Simulation summary

r2SCAN+rVV10 on rescaled r2SCAN geometries gives the V_Si–F complex in TiSi₂ (titanium disilicide) in Fddd (F with 2 Ti and 1 Si neighbors, incl. vacancy formation, μ_F from HF with H₂ released, μ_Si from pure Si) (remark: not checked against measurements) a heat of solution without zero-point correction of 2.11 eV and a solution energy with zero-point vibrational energy (ZPVE) evaluated at the r2SCAN level of 2.04 eV.
PBEsol on r2SCAN geometries predicts that an extra Sc atom in amorphous Si3N4 (charge +3, Fermi level at mid-gap, mean over cells' lowest sites) (remark: not checked against measurements; a learned potential made the glass; the guest binds to a flaw of the glass in some cells; the glass settled further in some cells) has a dissolution energy relative to bulk Sc of -0.66 eV and an E_sol vs. isolated Sc atom of -5.20 eV.
optB86b-vdW on r2SCAN geometries predicts that a Mo substitutional in Ru (ruthenium) in P6₃/mmc (remark: not checked against measurements) has a dissolution energy of Mo, referenced to bulk Mo of -0.26 eV.
PBEsol on rescaled r2SCAN geometries gives a He interstitial in TaN (tantalum nitride) in P6̄m2 (lowest-energy site, He coordinated by 3 N and 6 Ta, relative to He gas) (remark: not checked against measurements) a heat of solution without zero-point correction of 4.93 eV and a solution energy with zero-point vibrational energy (ZPVE) evaluated at the r2SCAN level of 5.10 eV.
PBE0-D3(BJ) on r2SCAN+rVV10 geometries gives one Ar atom in Si₂N₂O in non-crystalline form (most stable location in one simulation box, center-to-nearest-atom distance in undisturbed glass: 3.21 Å, shortest contact: Ar···O 3.23 Å) (remark: not checked against measurements; a learned potential made the glass) a dissolution energy (referenced to the free gas, negative if favorable) of -0.27 eV.
r²SCAN gives the V_Si–F complex in Mo₃Si (trimolybdenum silicide) in Pm3̄n (F neighboring 5 Mo, incl. Si vacancy formation, μ_F from F₂(g), μ_Si from pure Si) (remark: not checked against measurements) a heat of solution without zero-point correction of 2.51 eV and a ZPE-corrected solution energy of 2.53 eV.
r²SCAN predicts that substitutional Ti on the Co site in CoSi₂ (cobalt disilicide) in Fm3̄m (chemical potentials bounded by the elemental phases or spontaneous vacancy formation, competing compounds not considered) (remark: not checked against measurements) has an E_sol(Ti), Co-rich, μ_Ti = E_bulk(Ti) of 2.15 eV and an E_sol(Ti), Si-rich, μ_Ti = E_bulk(Ti) of 0.92 eV.
PBE0-D3(BJ) on r2SCAN+rVV10 geometries predicts that one H2O molecule in organosilicate glass (SiCOH) with one methyl group to three Si (modelled as Si30C10O55H30) (at one cell's lowest site, centred 2.59 Å from the nearest atom of the undisturbed glass, closest contact H to O 2.01 Å) (remark: not checked against measurements; the glass is a bond-switching model) has a dissolution energy (referenced to the free gas, negative if favorable) of -0.50 eV.
HSE06 on r2SCAN geometries predicts that interstitially incorporated Co in amorphous GeSe₂ (charge -1, Fermi level at the gap centre, ⟨lowest-energy site⟩ averaged over the simulation cells) (remark: not checked against measurements; a learned potential made the glass; an electronic state is unsure; the guest binds to a flaw of the glass in some cells; charge or spin leaves the guest in some cells; this method may prefer other sites) has an E_sol vs. isolated Co atom of -3.50 eV.
r2SCAN on r2SCAN+rVV10 geometries predicts that one Ne atom in amorphous organosilicate dielectric (SiCOH) containing one -CH3 group per silicon atom (simulated as Si₂₂C₂₂O₃₃H₆₆) (most stable location in one simulation box, center-to-nearest-atom distance in undisturbed glass: 2.6 Å, shortest contact: Ne···H 2.62 Å) (remark: not checked against measurements; the glass is a bond-switching model) has a dissolution energy (referenced to the free gas, negative if favorable) of -0.05 eV.
r2SCAN on r2SCAN+rVV10 geometries predicts that one Ne atom in PSG with a 1:8 P:Si atomic ratio (modeled as Si₃₂P₄O₇₄) (most stable location in one simulation box, center-to-nearest-atom distance in undisturbed glass: 2.96 Å, shortest contact: Ne···O 2.96 Å) (remark: not checked against measurements; the glass is a bond-switching model) has a dissolution energy (referenced to the free gas, negative if favorable) of -0.06 eV.
PBEsol on r2SCAN geometries predicts that substitutional Ni on the N site in HfN (hafnium nitride) in Fm3̄m (remark: not checked against measurements) has a solution energy of Ni relative to bulk Ni and N₂ of 4.98 eV.
optB86b-vdW on r2SCAN geometries predicts that substitutional Rh on the Al site in NiAl (nickel monoaluminide) in Pm3̄m (chemical potentials bounded by the elemental phases or spontaneous vacancy formation, competing compounds not considered) (remark: not checked against measurements) has an E_sol(Rh), Ni-rich, μ_Rh = E_bulk(Rh) of -0.14 eV and an E_sol(Rh), Al-rich, μ_Rh = E_bulk(Rh) of 0.92 eV.
r2SCAN on r2SCAN+rVV10 geometries predicts that one triplet O2 molecule in OSG network (SiCOH) of composition Si₃₂C₁₆O₄₈H₃₂ whose bridging units are 25% CH₂ (most stable location in one simulation box, center-to-nearest-atom distance in undisturbed glass: 2.75 Å, shortest contact: O···H 2.65 Å) (remark: not checked against measurements; the glass is a bond-switching model; the search can miss sites where the gas takes an electron or reacts) has a dissolution energy (referenced to the free gas, negative if favorable) of -0.10 eV.
RPBE on rescaled r2SCAN geometries gives H trapped at a vacancy in Al in Fm-3m (H next to 3 Al, including the vacancy's formation, H taken from H2 gas) (remark: not checked against measurements) a heat of solution without zero-point correction of 1.11 eV and a solution energy with zero-point vibrational energy (ZPVE) evaluated at the r2SCAN level of 1.14 eV.
PBE0-D3(BJ) on r2SCAN+rVV10 geometries predicts that one N2 molecule in SiO₂ (amorphous, ordinary density, from bond switching) (most stable location in one simulation box, center-to-nearest-atom distance in undisturbed glass: 3.24 Å, shortest contact: N···O 3.15 Å) (remark: not checked against measurements; the glass is a bond-switching model) has a dissolution energy (referenced to the free gas, negative if favorable) of -0.30 eV.
r2SCAN+rVV10 on r2SCAN geometries gives an interstitial Cu atom in Si-rich hydrogenated amorphous silicon nitride (a-SiN:H) containing 13 at.% H (q = 0, average of the lowest-energy sites of the cells) (remark: not checked against measurements; the glass is a bond-switching model; the guest binds to a flaw of the glass in some cells) a dissolution energy relative to bulk Cu of 1.74 eV and an E_sol vs. isolated Cu atom of -2.40 eV.
PBEsol on r2SCAN geometries gives an additional Rh atom in F-doped silica glass (SiOF) with 7% F (charge -1, Fermi level at the gap centre, ⟨lowest-energy site⟩ averaged over the simulation cells) (remark: not checked against measurements; the glass is a bond-switching model) a dissolution energy relative to bulk Rh of 5.64 eV and an E_sol vs. isolated Rh atom of -1.03 eV.
r²SCAN gives substitutional Cu on the B site in HfB₂ (hafnium diboride) in P6/mmm (remark: not checked against measurements; may not be converged with the cell's size) a defect formation energy of dissolved Cu, chemical potentials fixed by bulk Cu and bulk B of 2.40 eV.
PBEsol on r2SCAN geometries gives interstitially incorporated In in amorphous Al₃O₃N (charge +2, Fermi level at the gap centre, ⟨lowest-energy site⟩ averaged over the simulation cells) (remark: not checked against measurements; a learned potential made the glass) a dissolution energy relative to bulk In of 1.84 eV and an E_sol vs. isolated In atom of -0.88 eV.
RPBE on r2SCAN geometries gives interstitially incorporated Rh in amorphous TiN (inserted into the largest voids, then relaxed, average over sites) (remark: not checked against measurements; a learned potential made the glass) a dissolution energy relative to bulk Rh of 0.61 eV.
r²SCAN gives an extra K atom in amorphous InGaZnO4 (charge +1, Fermi level at mid-gap, mean over cells' lowest sites) (remark: not checked against measurements; a learned potential made the glass) a dissolution energy relative to bulk K of -2.64 eV and an E_sol vs. isolated K atom of -3.49 eV.
r²SCAN predicts that the V_Ti–Cl complex in TiAl₃ (titanium trialuminide) in I4/mmm (Cl coordination: 3 Ti + 9 Al, one Al shifted from Al site to Ti site, includes vacancy creation, Cl source: HCl (H₂ evolved), reference for removed Ti: pure element) (remark: not checked against measurements) has a heat of solution without zero-point correction of 4.09 eV and a ZPE-corrected solution energy of 4.08 eV.
PBEsol on r2SCAN geometries gives an additional Zn atom in F-doped silica glass (SiOF) with 7% F (q = 0, average of the lowest-energy sites of the cells) (remark: not checked against measurements; the glass is a bond-switching model) a dissolution energy relative to bulk Zn of 1.56 eV and an E_sol vs. isolated Zn atom of -0.02 eV.
r2SCAN+rVV10 predicts that one H2 molecule in amorphous hydrogenated silicon carbonitride (a-SiCN:H) containing 21 at.% hydrogen (Si₄₆N₃₂C₂₆H₂₈ model) (min.-energy site, 1 cell, d(center–nearest atom) = 2.16 Å in pristine glass, min. contact d(H···H) = 2.15 Å) (remark: not checked against measurements; the glass is a bond-switching model; for the intact gas, which may also react with the glass) has a dissolution energy (referenced to the free gas, negative if favorable) of -0.17 eV and a ZPE correction to E_sol of 0.08 eV.
PBE0-D3(BJ) on r2SCAN+rVV10 geometries predicts that one Ar atom in borophosphosilicate glass with three B and two P to 14 Si (modelled as Si28B6P4O75) (at one cell's lowest site, centred 3.09 Å from the nearest atom of the undisturbed glass, closest contact Ar to O 3.17 Å) (remark: not checked against measurements; the glass is a bond-switching model) has a dissolution energy (referenced to the free gas, negative if favorable) of -0.21 eV.
r²SCAN predicts that the V_Ru–B complex in RuAl (ruthenium aluminide) in Pm3̄m (B next to 7 Ru and 1 Al, one Al atom moved from its own site to a site of Ru, including the vacancy's formation, B taken from α-rhombohedral B, removed Ru referred to the pure element) (remark: not checked against measurements) has a heat of solution without zero-point correction of 1.84 eV.
PBEsol on r2SCAN geometries gives an extra Bi atom in amorphous Si3N4 (charge -1, Fermi level at mid-gap, mean over cells' lowest sites) (remark: not checked against measurements; a learned potential made the glass; the guest binds to a flaw of the glass in some cells) a dissolution energy relative to bulk Bi of 3.77 eV and an E_sol vs. isolated Bi atom of 0.87 eV.
PBEsol on rescaled r2SCAN geometries predicts that F trapped at a vacancy of O in IrO2 in P42/mnm (F next to 3 Ir and 1 O, including the vacancy's formation, F taken from HF with release of H2, removed O referred to the pure element) (remark: not checked against measurements) has a heat of solution without zero-point correction of 3.35 eV and a solution energy with zero-point vibrational energy (ZPVE) evaluated at the r2SCAN level of 3.31 eV.
PBEsol on r2SCAN geometries predicts that substitutional Mn on the N site in Mo₂N (dimolybdenum nitride) in I4₁/amd (remark: not checked against measurements; the host's order may not be its lowest; the perfect host can distort, which makes this less sure) has a solution energy of Mn relative to bulk Mn and N₂ of 4.70 eV.
PBE0-D3(BJ) on r2SCAN+rVV10 geometries predicts that one Cl2 molecule in amorphous hydrogenated silicon carbonitride (a-SiCN:H) containing 39 at.% hydrogen (Si₃₆N₂₂C₂₈H₅₄ model) (most stable location in one simulation box, center-to-nearest-atom distance in undisturbed glass: 2.22 Å, shortest contact: Cl···H 2.43 Å) (remark: not checked against measurements; the glass is a bond-switching model; for the intact gas, which may also react with the glass) has a dissolution energy (referenced to the free gas, negative if favorable) of 0.26 eV.
RPBE on r2SCAN geometries gives substitutional Ag on the Ta site in TaSi₂ (tantalum disilicide) in P6₂22 (remark: not checked against measurements) a defect formation energy of dissolved Ag, chemical potentials fixed by bulk Ag and bulk Ta of 3.74 eV.